Simulation summary

Ba4Ta2O9 (P63/m), Mo substituting for Ta, 1 in 4 by PBE => net spin moment of the cell 1 μB, largest spin moment on one atom 0.865 μB
lithium aluminum gallium oxide Li3Al2GaO6 (C2/m), neutral Li-site vacancy (site 1 of 2), 48-atom simulation cell by r2SCAN => net spin moment of the cell 1 μB, largest spin moment on one atom 0.116 μB
wurtzite aluminum nitride (P63mc), neutral N-site vacancy, biaxially strained by +1% in the (0001) plane, cell of 36 atoms by AM05 => net spin moment of the cell 0.913 μB, largest spin moment on one atom 0.039 μB
strontium hafnium oxide Sr2Hf7O16 (R-3), Nb substitutional on Hf (6-fold site), site fraction 1/7 by PBE (remark: doubtful) => net spin moment of the cell 0.997 μB, largest spin moment on one atom 0.663 μB
gadolinium antimonide (Fm-3m), Pb substitutional on Sb, site fraction 1/16 by PBEsol (remark: doubtful) => net spin moment of the cell 111.1 μB
TiTaCo3Al3 intermetallic (P-4m2), neutral Ti-on-Al antisite (next to 4 Al, 4 Co and 4 Ta), 32-atom simulation cell by PBEsol (remark: doubtful) => net spin moment of the cell 1.665 μB, largest spin moment on one atom 0.589 μB
indium gallium aluminum arsenide InGaAlAs3 (P3m1), neutral As-site vacancy (next to 3 Al and 1 In), 24-atom simulation cell by r2SCAN (remark: doubtful: the moment doesn't fit the electron count, so bands are partly filled on this k-mesh) => net spin moment of the cell 0.776 μB, largest spin moment on one atom 0.049 μB
ordered Sc0.5In0.5N (P2/m), C substitutional on N (site 3 of 4), site fraction 1/12 by LDA (remark: doubtful) => net spin moment of the cell 0.110 μB, largest spin moment on one atom 0.026 μB